Calculated properties

Crystal & Symmetry & Method & Cell volume per atom [Å³ per atom] \\
\hline
ordered InGa0.5Al0.5O3 & P-6m2, hexagonal & DFT-r2SCAN & 11.2 \\
Cu2InBS4 & I-4 & r2SCAN+rVV10 & 17.3 \\
LaSc7In8F48 & R-3, rhombohedral & DFT-PBEsol & 16.6 \\
ordered Rb0.5Li0.5ScO2 & P63/mmc, hexagonal & r2SCAN+rVV10 & 12.2 \\